Computed values

Calculations on the recoil ejection of O from the surface of aluminum (100) (clean starting surface, added oxygen coverage 0.8 nm⁻²) (outermost surface O, 3-fold coordinated to Al, one run after a 9.129 eV kick straight out along the normal, lateral cell area 1.27 nm², 0 K) with r2SCAN molecular dynamics yield a perpendicular kinetic energy E⊥ of O at 61.21 fs of 1.06 eV.

Calculations on the recoil ejection of O from the surface of bare bixbyite Y2O3(111) (PKA: O with 4 O–Y bonds to the surface, depth from topmost atom: 1.36 Å, E_PKA = 11.09 eV, direction: outward normal, cell: 1.94 nm², temperature: 0 K, one trajectory) with r2SCAN molecular dynamics yield a perpendicular kinetic energy E⊥ of O at 4.7 fs of 10.64 eV, a perpendicular kinetic energy E⊥ of O at 9.56 fs of 9.45 eV, a perpendicular kinetic energy E⊥ of O at 13.92 fs of 7.88 eV, a perpendicular kinetic energy E⊥ of O at 19.81 fs of 5.73 eV, a perpendicular kinetic energy E⊥ of O at 26.75 fs of 4.07 eV and a perpendicular kinetic energy E⊥ of O at 33.46 fs of 3.12 eV.